Computed values

- KBrO3 (R3m): r²SCAN bulk over shear modulus 1.52, longitudinal sound speed 3.58 km/s, transverse sound speed 2.12 km/s, mean sound speed 2.35 km/s, Debye temperature 272 K, minimum lattice thermal conductivity 0.66 W/(m K)